Calculated properties

With r2SCAN+rVV10, we obtain for double-layer NbSe$_2$ a k$_n$ of 72.0 GPa/nm, a shear stiffness of 22.8 GPa/nm and a van der Waals gap (nucleus to nucleus) of 3.035 angstrom.
With DFT (r2SCAN), we obtain for ZnTe(110) with a NiSb overlayer an interfacial energy of 0.83 J m-2.